At the RPBE level, the BaPd2In5 (103) surface in Immm, No. 71 shows a RPBE ΔE_ads(*H) of 0.19 eV.